Simulation summary

Calculations on a free-standing (110) film of 6 cation layers cut from tetragonal (P42/nmc) ZrO2 (indexed on a 3.6 × 3.6 × 5.2 Å cell, with 1 × (O replaced by NH) on each face per 26 Å² cell) with PBEsol on r²SCAN+rVV10 geometries (remark: not checked against measurements) yield a bulk energy of the parent phase with respect to monoclinic P21/c bulk of 78.7 meV per cation.

With LDA on r²SCAN+rVV10 geometries, we obtain for a free-standing (100) film of 8 cation layers cut from tetragonal (P42/nmc) Hf0.5Zr0.5O2 (indexed on a 3.6 × 3.6 × 5.2 Å cell, Hf and Zr in alternate planes, in-plane lattice relaxed, with areas as cut, bare) (remark: not checked against measurements) a bulk energy of the parent phase with respect to monoclinic P21/c bulk of 84.5 meV per cation.

With r²SCAN on r²SCAN+rVV10 geometries, we obtain for a free-standing (001) film of 6 cation layers cut from polar orthorhombic (Pca21) HfO2 (polar axis c, with 1 NH3 taken up on each face per 26 Å² cell, faces named by its polarization as cut) (remark: not checked against measurements) a bulk energy of the parent phase with respect to monoclinic P21/c bulk of 61.7 meV per cation.